Computed values

PBE+rVV10L run on CdSiSeTe2 (R3m), -2.4% biaxial strain in the (0001) plane (remark: doubtful: the k-mesh, or the interpolation on it, may be too coarse) finished: electronic DOS in a window of about ±0.2 eV centered on the Fermi energy = 0.434 states/eV per atom